Calculated properties

Crystal & Case & Theory & Remark & ⁶⁷Zn quadrupolar coupling constant C_Q [MHz] \\
\hline
low-density amorphous InGaZnO$_4$ (4.75 g/cm³) & Zn atom (bonded to 4 O; 4.00 Å from the defect) at an O vacancy holding one H (charge -1; as H on metal; the missing O was bonded to 2 In and 1 Ga; nearest metals Ga at 1.9 Å, In at 2.0 Å, In at 3.1 Å, Zn at 3.1 Å and In at 3.8 Å) & HSE06 on r2SCAN geometries & such values missed their lab check; a learned potential made the glass; it may ionize in a larger cell; metals trap two of the electrons, and in HSE06 such forms are almost never as stable as charge +1 & -15.7 \\